Task: estimate the DD-RSH-CAM result for a C-for-O substitution in C-type Sc2O3 (remark: this charge state isn't settled).
Answer: dNN(C–Sc) at q = -1 2.12 Å, displacement of C from the lattice site in charge state -1 0.12 Å, dNN(C–Sc) at q = -2 2.05 Å and displacement of C from the lattice site in charge state -2 0.08 Å